Simulation summary

In3Al4As4P3 (R3m, rhombohedral) by r2SCAN => calculated smallest direct gap 1.197 eV